Ge₃Si₂Sn (P3m1, trigonal) by PET-OMAD-S (machine-learned potential) => lowest optical phonon at the zone centre (negative if imaginary) 40.88 cm⁻¹
CoCuSi₂ (Pmn2₁, orthorhombic) by SevenNet-0 (machine-learned potential) (remark: doubtful: it relaxed to a cell whose proportions differ from the given one's by over 8%) => lowest optical phonon at the zone centre (negative if imaginary) 101.3 cm⁻¹
LaLuO3 (P21/m) by MACE-MPA-0 (machine-learned potential) => lowest optical phonon at the zone centre (negative if imaginary) 72.77 cm⁻¹
CaBe2CS (P3m1) by GGA-PBE => lowest optical phonon at the zone centre (negative if imaginary) 174.6 cm⁻¹, mean electronic relative permittivity 7.292
N₂OTi₂ (Cmc2₁, orthorhombic) by GGA-PBEsol => lowest optical phonon at the zone centre (negative if imaginary) 106.8 cm⁻¹, mean electronic relative permittivity 6.027, long-wavelength refractive index (mean over directions) 2.455
ordered Mg₀.₂Cd₀.₄Zn₀.₄Te (Imm2, orthorhombic) by SevenNet-l3i5 (machine-learned potential) => lowest optical phonon at the zone centre (negative if imaginary) 30.87 cm⁻¹
As₂CdRbY (Cmc2₁, orthorhombic) by PET-OMat-S (machine-learned potential) => lowest optical phonon at the zone centre (negative if imaginary) 54.34 cm⁻¹
AuCu₃Sn₄ (C2/m, monoclinic) by GGA-PBE => lowest optical phonon at the zone centre (negative if imaginary) 47.41 cm⁻¹